Relaxed structures from a DFT study of N on As's site at the As core of the 90° Shockley partial in GaAs (F-43m)

They can include metastable forms and reference structures, such as a clean host or a free molecule. Learned potentials proposed many of the starting structures, and made any amorphous part.

The defect in the dipole's cell (As287Ga288N, charge -2), relaxed in r2SCAN:
576
Lattice="19.6274 -19.6999 0.0151 21.968 19.6999 -0.0305 0 0 16.0337" pbc="T T T"
As 20.431 -16.829 0.028
Ga 22.72 -16 0.02
As 15.677 -13.54 0.023
As 22.623 -13.541 0.011
Ga 17.994 -12.715 0.021
As 10.982 -10.264 0.026
As 17.965 -10.253 0.012
Ga 20.284 -9.435 0.006
As 20.32 -6.975 0.002
Ga 29.495 -6.183 -0.004
Ga 8.596 -6.122 0.022
Ga 15.7 -6.139 0
As 8.504 -3.663 0.023
Ga 3.807 -2.871 0.026
As 18.539 -0.419 -0.006
As 38.13 -0.429 0.029
Ga 1.106 0.41 0.042
As 35.452 2.814 0.02
As 21.147 2.873 -0.012
Ga 30.615 3.6 0.042
Ga 37.749 3.697 0.01
Ga 16.644 3.765 -0.006
As 30.61 6.087 0.017
As 16.709 6.202 0
As 23.588 6.158 -0.009
Ga 32.946 6.94 0.008
Ga 19.004 7.004 -0.007
Ga 25.924 6.962 -0.004
As 25.951 9.426 -0.002
As 19.019 9.45 0.002
Ga 28.28 10.243 0.012
Ga 14.415 10.258 0.021
Ga 21.318 10.27 -0.006
As 21.274 12.724 -0.001
As 28.249 12.713 -0.001
Ga 16.653 13.534 0.019
Ga 23.579 13.541 -0.005
As 23.47 15.996 -0.006
Ga 18.809 16.819 0.014
As 36.173 -3.725 0.059
Ga 31.76 -2.626 0.095
N 31.758 -0.723 0.076
As 3.45 -0.419 0.09
Ga 35.763 0.341 0.125
Ga 7.912 0.398 0.063
As 14.374 12.701 0.065
Ga 13.891 0.626 0.267
Ga 11.647 0.614 1.302
Ga 31.349 0.19 1.657
Ga 12.176 -6.054 1.946
As 12.24 -3.569 1.853
As 28.927 -0.517 1.911
Ga 24.353 0.413 1.917
As 10.973 2.937 1.894
Ga 8.707 7.025 1.94
As 16.979 -16.822 2.038
Ga 19.278 -15.992 2.033
As 19.169 -13.536 2.021
As 26.049 -13.502 1.987
Ga 14.471 -12.752 2.029
Ga 21.473 -12.717 2.014
As 14.467 -10.265 2.015
As 21.437 -10.261 2.007
As 28.31 -10.243 1.979
Ga 30.619 -9.471 1.99
Ga 9.819 -9.402 2.034
Ga 16.799 -9.433 2.018
Ga 23.739 -9.432 2.002
As 16.838 -6.963 2.019
As 23.766 -6.982 1.997
As 30.602 -7.045 1.989
As 9.828 -6.906 2.021
Ga 26.072 -6.172 1.987
Ga 19.175 -6.149 2.009
As 5.025 -3.676 2.037
As 19.306 -3.688 2.011
As 26.168 -3.722 1.98
Ga 21.646 -2.856 1.992
Ga 28.48 -2.946 1.963
Ga 14.684 -2.806 1.976
As 21.985 -0.409 1.976
Ga 17.503 0.418 2.024
Ga 39.271 0.418 2.008
As 31.786 2.641 2.01
As 4.24 2.871 2.009
As 17.719 2.878 1.997
As 24.651 2.864 1.974
Ga 34.194 3.548 2.013
Ga 27.036 3.641 1.973
Ga 20.025 3.704 1.995
Ga 6.494 3.756 1.964
Ga 13.215 3.831 1.964
As 27.1 6.117 1.991
As 34.11 6.058 2.006
As 20.129 6.161 1.996
As 13.271 6.25 1.994
Ga 29.456 6.907 2.037
Ga 15.571 7.012 2.002
Ga 22.441 6.987 1.995
As 22.472 9.445 1.999
As 29.47 9.405 2.014
As 15.571 9.45 2.013
Ga 17.863 10.266 2.004
Ga 24.79 10.266 2.001
As 17.818 12.71 2.01
As 24.76 12.727 2.002
Ga 20.105 13.536 2.004
Ga 27.079 13.561 2.006
As 19.995 15.985 2.002
Ga 22.275 16.816 1.996
As 21.964 19.273 2.003
Ga 32.839 -6.108 2.056
As 32.773 -3.652 2.114
Ga 7.344 -2.795 2.071
Ga 35.045 -2.808 2.059
As 15.213 -0.396 2.056
As 34.498 -0.432 2.065
Ga 4.65 0.421 2.077
As 7.035 -0.34 2.208
As 11.756 -0.359 3.632
Ga 11.19 -2.75 3.914
As 25.412 -0.43 3.936
Ga 27.753 0.359 3.863
Ga 35.828 0.378 3.9
Ga 9.86 3.809 3.923
As 9.849 6.242 3.936
As 20.438 -16.826 4.037
Ga 22.729 -15.998 4.032
As 15.687 -13.537 4.028
As 22.62 -13.545 4.019
Ga 18.002 -12.715 4.024
Ga 24.91 -12.719 4.007
As 10.981 -10.28 4.03
As 17.974 -10.255 4.017
As 24.867 -10.273 4.003
Ga 27.162 -9.467 3.989
Ga 13.302 -9.396 4.01
Ga 20.291 -9.437 4.011
As 20.328 -6.979 4.007
As 27.162 -7.036 3.993
As 13.321 -6.903 3.986
Ga 29.469 -6.302 3.996
Ga 15.677 -6.109 4.021
Ga 22.642 -6.149 3.999
Ga 8.673 -6.008 4.031
As 29.48 -3.897 3.975
As 22.766 -3.695 3.991
As 36.212 -3.729 4.017
As 15.776 -3.64 4.027
As 8.699 -3.498 4.037
Ga 3.781 -2.882 4.031
Ga 25.087 -2.874 3.978
Ga 18.16 -2.844 4.011
As 3.447 -0.425 4.031
As 38.181 -0.419 4.013
Ga 1.126 0.416 4.019
Ga 14.055 0.402 4.042
Ga 20.879 0.422 4.009
As 28.18 2.79 3.993
As 35.445 2.838 4.026
As 14.288 2.877 3.951
As 21.161 2.875 3.993
As 7.577 3 3.993
Ga 16.581 3.698 3.993
Ga 23.5 3.697 3.98
Ga 37.749 3.702 4.005
As 30.629 5.989 4.031
As 16.679 6.155 4.001
As 23.601 6.161 3.991
Ga 32.944 6.917 4.01
Ga 12.139 7.037 3.994
Ga 18.981 6.975 3.998
Ga 25.937 6.973 3.989
As 19.005 9.427 4.002
As 25.974 9.447 3.998
As 12.127 9.464 3.995
Ga 14.42 10.272 4.005
Ga 21.306 10.256 4.003
Ga 28.308 10.284 4.007
As 14.383 12.712 4.012
As 21.266 12.71 4.006
As 28.308 12.773 4.003
Ga 16.668 13.531 4.011
Ga 23.568 13.531 4.004
As 23.453 15.985 4.002
Ga 18.841 16.826 4.007
As 18.526 -0.4 4.067
Ga 30.633 3.443 4.063
Ga 31.672 -2.933 4.21
Ga 8.07 0.609 4.295
As 31.173 -0.546 4.651
Ga 10.31 0.602 5.329
As 28.917 -0.628 5.756
As 10.944 2.927 5.904
As 16.967 -16.823 6.048
Ga 19.271 -15.997 6.042
As 19.165 -13.539 6.032
As 26.045 -13.503 6.025
Ga 14.507 -12.708 6.029
Ga 21.47 -12.722 6.025
As 21.432 -10.265 6.018
As 28.31 -10.254 5.994
As 14.484 -10.237 6.013
Ga 30.61 -9.465 6.018
Ga 9.819 -9.407 6.03
Ga 16.814 -9.424 6.019
Ga 23.734 -9.44 6.006
As 16.852 -6.962 6.01
As 23.757 -6.99 6.005
As 30.607 -7.04 6.02
As 9.827 -6.911 6.032
Ga 26.063 -6.195 5.998
Ga 12.172 -6.056 6.01
Ga 19.186 -6.148 6.009
As 26.138 -3.751 5.993
As 4.999 -3.707 6.026
As 19.316 -3.692 6.001
As 12.226 -3.566 6.006
Ga 28.444 -3.017 5.958
Ga 21.655 -2.86 5.995
Ga 35.09 -2.916 6.027
Ga 7.303 -2.816 6.021
As 34.853 -0.457 5.967
As 22.005 -0.415 5.995
Ga 24.337 0.426 5.954
Ga 39.306 0.423 6.003
As 4.234 2.874 6.025
As 17.697 2.877 6.004
As 24.64 2.874 5.986
Ga 13.234 3.724 5.963
Ga 20.018 3.694 5.994
Ga 27.008 3.674 5.971
Ga 34.253 3.669 6.039
Ga 6.498 3.755 6.023
As 27.092 6.139 5.995
As 34.159 6.139 6.02
As 13.257 6.174 5.981
As 20.123 6.154 6.002
Ga 29.452 6.914 6.006
Ga 8.71 7.008 5.959
Ga 15.549 6.993 5.998
Ga 22.439 6.976 5.996
As 15.559 9.439 6.006
As 22.468 9.434 6.005
As 29.468 9.409 6.006
Ga 17.86 10.245 6.004
Ga 24.786 10.25 6.002
As 17.822 12.688 6.003
As 24.749 12.71 6.006
Ga 20.107 13.533 6.011
Ga 27.067 13.536 6.002
As 20.003 15.985 6.01
Ga 22.285 16.821 6.012
As 22.015 19.284 6.015
Ga 32.901 -6.25 6.068
As 32.87 -3.829 6.122
Ga 14.638 -2.777 6.054
As 6.751 -0.404 6.101
Ga 4.468 0.409 6.072
Ga 17.326 0.429 6.063
As 31.94 2.77 6.132
As 14.932 -0.326 6.193
Ga 32.573 0.358 6.403
As 10.2 -0.387 7.64
Ga 27.905 0.396 7.844
Ga 10.812 -2.776 7.915
As 25.504 -0.422 7.915
Ga 9.874 3.774 7.924
Ga 22.721 -15.999 8.041
As 15.679 -13.535 8.04
As 22.624 -13.54 8.03
Ga 17.998 -12.713 8.037
Ga 24.905 -12.679 8.017
As 10.982 -10.261 8.042
As 17.967 -10.251 8.029
As 24.878 -10.236 8.012
Ga 13.312 -9.42 8.02
Ga 20.287 -9.434 8.022
Ga 27.182 -9.433 7.997
As 20.321 -6.974 8.019
As 27.202 -6.988 8.003
As 13.353 -6.944 7.993
Ga 29.509 -6.197 8.019
Ga 8.595 -6.124 8.038
Ga 15.7 -6.138 8.017
Ga 22.639 -6.15 8.01
As 36.223 -3.786 8.02
As 8.502 -3.665 8.04
As 15.83 -3.68 8.008
As 22.763 -3.69 8.004
As 29.567 -3.746 8.006
Ga 3.808 -2.874 8.047
Ga 18.189 -2.862 8.008
Ga 25.087 -2.862 7.987
As 18.54 -0.416 8.005
As 38.236 -0.436 8.02
Ga 20.866 0.425 7.98
Ga 35.928 0.373 7.956
As 28.199 2.84 7.961
As 35.45 2.818 8.044
As 7.632 2.878 8.003
As 21.15 2.876 8
As 14.362 3.009 8.001
Ga 23.488 3.701 7.99
Ga 37.755 3.703 8.031
Ga 16.641 3.772 8.006
As 30.612 6.086 8.031
As 9.842 6.207 7.957
As 16.704 6.211 8.009
As 23.59 6.158 8.003
Ga 32.946 6.945 8.02
Ga 12.139 6.989 7.984
Ga 19.002 7.004 8.007
Ga 25.927 6.961 8.004
As 12.133 9.417 7.991
As 25.952 9.425 8.011
As 19.015 9.451 8.014
Ga 14.428 10.222 8.028
Ga 28.285 10.231 8.017
Ga 21.317 10.267 8.011
As 21.273 12.72 8.017
As 28.25 12.704 8.012
Ga 16.682 13.479 8.013
Ga 23.578 13.538 8.014
As 23.472 15.993 8.017
Ga 18.846 16.8 8.021
As 20.433 -16.828 8.051
As 3.46 -0.421 8.121
Ga 1.122 0.413 8.084
Ga 7.908 0.395 8.082
Ga 30.61 3.598 8.062
As 14.398 12.654 8.063
Ga 31.883 -3.015 8.188
Ga 13.891 0.625 8.282
As 32.448 -0.637 8.71
Ga 11.648 0.613 9.318
As 34.702 -0.614 9.833
As 12.241 -3.568 9.87
As 28.771 -0.479 9.918
Ga 24.327 0.422 9.925
As 10.974 2.935 9.91
As 19.166 -13.538 10.04
As 26.046 -13.508 10.005
Ga 14.467 -12.754 10.044
Ga 21.471 -12.719 10.032
As 14.464 -10.267 10.033
As 21.436 -10.262 10.024
As 28.304 -10.259 9.997
Ga 30.613 -9.505 10.007
Ga 16.797 -9.436 10.035
Ga 23.738 -9.433 10.019
As 30.602 -7.084 10.01
As 16.836 -6.965 10.035
As 23.764 -6.982 10.013
As 9.828 -6.904 10.038
Ga 19.172 -6.151 10.024
Ga 26.071 -6.173 10.003
Ga 12.177 -6.053 9.964
As 19.301 -3.689 10.024
As 26.163 -3.718 9.993
Ga 35.101 -3.031 10.044
Ga 21.639 -2.856 10.003
Ga 28.472 -2.938 10.004
Ga 14.685 -2.805 9.993
As 21.969 -0.408 9.987
Ga 17.507 0.422 10.037
As 4.24 2.868 10.029
As 17.718 2.883 10.011
As 24.645 2.869 9.988
Ga 34.154 3.552 10.038
Ga 20.026 3.706 10.01
Ga 27.026 3.654 9.993
Ga 6.493 3.751 9.982
Ga 13.216 3.828 9.98
As 27.096 6.126 10.007
As 34.101 6.061 10.022
As 13.271 6.246 10.011
As 20.128 6.163 10.013
Ga 8.703 7.012 9.958
Ga 15.572 7.006 10.022
Ga 22.442 6.985 10.011
As 15.572 9.442 10.039
As 22.47 9.444 10.017
As 29.469 9.41 10.03
Ga 17.865 10.255 10.025
Ga 24.789 10.262 10.017
As 17.82 12.698 10.035
As 24.758 12.724 10.021
Ga 20.107 13.528 10.026
Ga 27.08 13.556 10.021
As 19.997 15.979 10.029
Ga 22.276 16.813 10.021
As 21.95 19.27 10.039
As 16.977 -16.823 10.06
Ga 19.28 -15.993 10.055
Ga 9.819 -9.4 10.051
Ga 32.889 -6.304 10.115
As 5.025 -3.68 10.056
Ga 7.344 -2.797 10.089
As 15.216 -0.394 10.071
Ga 4.651 0.418 10.106
Ga 39.253 0.42 10.051
As 31.706 2.761 10.129
Ga 29.45 6.915 10.05
As 32.851 -3.885 10.213
As 7.035 -0.342 10.231
Ga 31.023 0.38 10.393
As 11.76 -0.359 11.649
Ga 11.193 -2.749 11.931
Ga 27.644 0.388 11.887
Ga 9.861 3.804 11.941
Ga 22.729 -16.001 12.05
As 15.668 -13.555 12.046
As 22.616 -13.549 12.036
Ga 17.99 -12.728 12.042
Ga 24.906 -12.725 12.024
As 10.98 -10.276 12.049
As 17.965 -10.265 12.034
As 24.861 -10.279 12.02
Ga 27.156 -9.478 12.006
Ga 13.301 -9.396 12.029
Ga 20.283 -9.444 12.028
As 20.32 -6.985 12.022
As 27.149 -7.048 12.008
As 13.321 -6.903 12.003
Ga 29.459 -6.333 12.009
Ga 22.634 -6.155 12.014
Ga 15.677 -6.109 12.038
Ga 8.674 -6.008 12.049
As 29.451 -3.928 11.992
As 22.75 -3.699 12.004
As 15.776 -3.64 12.044
Ga 25.066 -2.878 11.99
Ga 18.159 -2.843 12.028
As 25.34 -0.426 11.966
As 38.039 -0.432 11.994
Ga 20.878 0.423 12.03
Ga 35.632 0.389 12.026
As 28.153 2.811 12.023
As 35.399 2.84 12.042
As 14.289 2.877 11.969
As 21.159 2.875 12.01
As 7.578 2.997 12.011
Ga 16.584 3.697 12.012
Ga 23.497 3.697 12
Ga 37.736 3.682 12.024
As 9.848 6.235 11.954
As 16.68 6.154 12.024
As 23.6 6.161 12.01
Ga 32.939 6.923 12.036
Ga 12.138 7.026 12.013
Ga 18.981 6.976 12.02
Ga 25.936 6.974 12.012
As 12.127 9.45 12.017
As 19.003 9.43 12.03
As 25.973 9.447 12.017
Ga 21.305 10.255 12.024
Ga 28.306 10.288 12.024
As 21.262 12.71 12.031
As 28.308 12.775 12.02
Ga 16.672 13.5 12.048
Ga 23.566 13.529 12.024
As 23.449 15.984 12.027
Ga 18.831 16.819 12.029
As 20.439 -16.83 12.056
As 36.214 -3.756 12.08
As 8.701 -3.498 12.054
Ga 3.779 -2.884 12.051
As 3.434 -0.428 12.056
As 18.525 -0.399 12.084
Ga 1.107 0.411 12.053
Ga 14.059 0.402 12.059
As 30.603 6.056 12.086
Ga 14.429 10.228 12.055
As 14.399 12.656 12.106
Ga 31.666 -3.045 12.197
Ga 30.591 3.551 12.161
Ga 8.076 0.607 12.314
As 31.136 -0.65 12.658
Ga 10.315 0.602 13.347
As 28.851 -0.644 13.726
As 10.946 2.927 13.923
As 19.156 -13.548 14.049
As 26.045 -13.504 14.042
Ga 14.489 -12.729 14.05
Ga 21.463 -12.728 14.042
As 14.476 -10.252 14.029
As 21.426 -10.271 14.035
As 28.308 -10.256 14.011
Ga 30.609 -9.469 14.035
Ga 16.806 -9.433 14.036
Ga 23.727 -9.446 14.023
As 16.848 -6.969 14.027
As 23.746 -6.997 14.02
As 30.595 -7.046 14.039
Ga 19.182 -6.153 14.026
Ga 26.05 -6.203 14.013
Ga 12.173 -6.054 14.027
As 26.108 -3.76 14
As 5.001 -3.707 14.043
As 19.313 -3.696 14.018
As 12.228 -3.565 14.024
Ga 28.411 -3.044 13.982
Ga 21.651 -2.864 14.016
Ga 7.306 -2.815 14.038
As 21.993 -0.418 14.024
Ga 24.32 0.428 14.005
Ga 39.188 0.405 14.027
As 4.236 2.873 14.041
As 17.698 2.874 14.022
As 24.628 2.875 14.013
Ga 13.236 3.724 13.983
Ga 20.019 3.692 14.014
Ga 26.994 3.672 14.012
Ga 6.499 3.755 14.04
As 27.086 6.141 14.023
As 34.138 6.107 14.038
As 13.258 6.173 14.003
As 20.124 6.153 14.021
Ga 8.709 7.007 13.975
Ga 15.553 6.983 14.03
Ga 22.44 6.975 14.016
As 22.469 9.434 14.023
As 29.46 9.435 14.036
Ga 24.787 10.25 14.022
Ga 17.857 10.253 14.036
As 24.751 12.71 14.023
Ga 20.099 13.541 14.034
Ga 27.067 13.537 14.02
As 19.985 15.996 14.041
Ga 22.27 16.826 14.031
As 21.94 19.283 14.024
As 16.955 -16.831 14.06
Ga 19.264 -16.006 14.055
Ga 9.82 -9.404 14.051
As 9.828 -6.908 14.05
Ga 32.868 -6.209 14.115
Ga 35.051 -2.917 14.072
Ga 14.64 -2.777 14.072
As 34.711 -0.477 14.094
As 6.753 -0.404 14.117
Ga 4.472 0.409 14.085
Ga 17.329 0.427 14.083
Ga 34.192 3.624 14.082
Ga 29.432 6.953 14.054
As 15.564 9.427 14.056
As 17.814 12.701 14.054
As 32.812 -3.772 14.191
As 14.934 -0.325 14.211
As 31.89 2.679 14.173
Ga 32.371 0.187 14.581
As 10.202 -0.387 15.656
Ga 10.814 -2.776 15.932
As 25.528 -0.429 15.941
Ga 27.956 0.36 15.902
Ga 9.876 3.778 15.942
Ga 24.904 -12.679 16.033
As 24.876 -10.237 16.028
Ga 13.312 -9.422 16.037
Ga 27.179 -9.43 16.013
As 27.194 -6.987 16.017
As 13.353 -6.946 16.01
Ga 22.638 -6.151 16.029
As 15.83 -3.682 16.026
As 22.762 -3.692 16.023
As 29.564 -3.747 15.998
Ga 18.191 -2.864 16.028
Ga 25.087 -2.866 16.011
Ga 20.864 0.422 16.01
As 28.207 2.82 15.982
As 7.634 2.88 16.02
As 14.363 3.008 16.02
Ga 23.484 3.7 16.018
As 9.843 6.212 15.975
Ga 12.139 6.997 16.003
As 12.13 9.428 16.012
